optB88-vdW//rev-vdW-DF2 run on the reaction Mo(CH2CHCH2)Cp(CO)2* → MoCp(CO)2* + CH2CHCH2* on Mo(321) precovered with 10.8 NH per nm², 1.67 nm² cell (remark: the same calculation in rev-vdW-DF2 missed its lab check on clean surfaces' barriers; only an estimate, as no saddle converged) finished: E_TS relative to the gas-phase reactant = 0.39 eV
rev-vdW-DF2 run on reaction Ti(CH3)2Cp2* → Ti(CH2)(CH3)Cp2* + H* on Si-terminated C54-TiSi2(111) precovered with 17.6 Ti per nm², 1.82 nm² cell (remark: this method missed its lab check on clean surfaces' barriers; the program warned about an electronic state) finished: E_TS relative to the gas-phase reactant = -2.58 eV
rev-vdW-DF2 run on reaction Rh(EtCp)(chd)* → Rh(cyclo[C(CHCH3)CHCHCHCH])(chd)* + H* on Rh(211) precovered with 7.9 O per nm², 1.78 nm² cell, chd: 1,3-cyclohexadiene (remark: this method missed its lab check on clean surfaces' barriers; the layer rearranges into a higher form than its reference, and a lower one may exist) finished: E_TS relative to the gas-phase reactant = -0.59 eV
RPBE//rev-vdW-DF2 run on reaction ScCp2Cl* → ScCpCl* + (Cp)* on Al/Sc-terminated Al3Sc(111) precovered with 2.5 (Cp) per nm², 2.03 nm² cell (remark: the path may rise further; a lower path may have been missed; only an estimate, as no saddle converged; DFT didn't follow the whole path) finished: E_TS relative to the gas-phase reactant = 1.96 eV
r²SCAN+rVV10//rev-vdW-DF2 run on bond scission in SiCl2I2* yielding SiClI2* + Cl* on Si-terminated HfSi(210) (axes chosen so that b < c < a) (remark: the same calculation in rev-vdW-DF2 missed its lab check; it probably has a faster way to split) finished: E_TS relative to the gas-phase reactant = -1.96 eV
optB88-vdW//rev-vdW-DF2 run on the reaction SiH3N(CH3)2* → SiH2N(CH3)2* + H* on Ru/Si-terminated CsCl-type RuSi(110) precovered with 2.1 tmm per nm², 0.97 nm² cell, tmm: trimethylenemethane (remark: the same calculation in rev-vdW-DF2 missed its lab check on clean surfaces' barriers) finished: E_TS relative to the gas-phase reactant = -1.42 eV, change in transition-state energy from the clean surface, with both energies relative to the gas = 0.41 eV
RPBE//rev-vdW-DF2 run on bond cleavage in NH3* yielding NH2* and H* on the (211) facet of Ir after preadsorption of 1.6 C5H4Et per nm², 1.82 nm² cell (remark: any barrier to entering the layer is left out) finished: E_TS relative to the gas-phase reactant = 0.34 eV
rev-vdW-DF2 run on elementary step SiH2I2* → SiH2I* + I* on CoSi(100) (Co/Si termination, CH2CHCH2 precoverage 3.4 nm⁻²), 1.17 nm² cell (remark: this method missed its lab check on clean surfaces' barriers; the barrier may be too high, as the path starts above the reactants' lowest state; the layer rearranges into a higher form than its reference, and a lower one may exist) finished: E_TS relative to the gas-phase reactant = -0.83 eV, change in transition-state energy from the clean surface, with both energies relative to the gas = 1.57 eV